formula; space group; system; method; remark; surface formation energy [J m⁻²]
cubic RhAsTe; P213, cubic; (210) surface; r2SCAN+rVV10; may be polar; 1.45